{"compound": "As vacancy near the heterointerface of Al0.25Ga0.75As grown pseudomorphically on GaAs(001)", "system": "0.7 Å into the GaAs from interface 1, at a site bonded to 4 Ga, Fermi level at the VBM of GaAs, against grey As", "method": "HSE", "remark": "one site in one model; the defect moves or rebonds away from this site; not converged with the cell's size; not checked against measurements", "defect formation energy E_f for q = -2 [eV]": 5.56, "defect formation energy E_f for q = -3 [eV]": 6.29}
{"compound": "CH2OH adsorbed on Ru(0001) precovered with 5.9 C2H5 per nm²", "system": "1.02 nm² cell", "method": "rev-vdW-DF2", "remark": "this method missed its lab check on clean surfaces", "energy of formation from CH4(g), H2O(g) and H2(g) [eV]": 1.65, "change in adsorption energy relative to the clean surface (positive = weaker binding) [eV]": 0.87}
{"compound": "Ni(CH2CHCH2)Cp adsorbed on Ni-terminated δ-Ni2Si(100) (axes b < a < c) precovered with 3.8 Cl per nm²", "system": "1.05 nm² cell", "method": "r²SCAN+rVV10//rev-vdW-DF2", "remark": "the same calculation in rev-vdW-DF2 missed its lab check on clean surfaces", "formation energy referenced to the Ni(allyl)Cp molecule in the gas phase [eV]": -2.73, "change in adsorption energy relative to the clean surface (positive = weaker binding) [eV]": 0.83}
{"compound": "CHCHCHCCHCH/Rh(100) adsorption system", "method": "optB88-vdW//rev-vdW-DF2", "remark": "the same calculation in rev-vdW-DF2 missed its lab check", "ΔE_form (ref. CH4(g) and H2(g)) [eV]": 4.85}
{"compound": "SiH2CH3 on CoSi(100) with mixed Co/Si termination and an iPr-dad precoverage of 0.6 per nm²", "system": "1.56 nm² cell, iPr-dad: 1,4-diisopropyl-1,4-diazabutadiene", "method": "r²SCAN+rVV10//rev-vdW-DF2", "remark": "the same calculation in rev-vdW-DF2 missed its lab check on clean surfaces; the energy of spin polarization is rev-vdW-DF2's; the slab's lower magnetic state isn't used", "energy of formation from CH4(g), SiH4(g) and H2(g) [eV]": -1.40}
{"compound": "vacant In site near the interface of Al2O3 with In-terminated InP(001)", "system": "9.4 Å into the InP from interface 2, the lower cation-terminated (001) face of InP against Al2O3, at a site bonded to 4 P, Fermi level at the VBM of InP, against tetragonal In", "method": "r²SCAN", "remark": "one site in one model; the defect moves or rebonds away from this site; not checked against measurements", "defect formation energy E_f for q = +1 [eV]": 2.86, "defect formation energy E_f for q = 0 [eV]": 3.77, "defect formation energy E_f for q = -1 [eV]": 4.79}
{"compound": "Cl on O's site in amorphous In-Ga-Zn oxide (In:Ga:Zn = 3:1:1)", "system": "at an O site originally bonded to Ga at 1.83 Å, In at 2.07 Å, In at 2.20 Å, Fermi level at the conduction band minimum, against ½Cl2 and ½O2", "method": "HISS", "remark": "a learned potential made the glass; not checked against measurements; one site in one model; includes a lasting rearrangement of the glass", "E^f (q = +1) [eV]": 0.84}
{"compound": "Co/Si-terminated CoSi2(110) with adsorbed CHCHCHCCH", "method": "rev-vdW-DF2", "remark": "this method missed its lab check", "ΔE_form (ref. CH4(g) and H2(g)) [eV]": 5.10}